[DFT (PBEsol)] Mo₄GaSe₄S₄ (Cm), -0.75% uniaxial strain along [001]: volume = 18.4 Å³/atom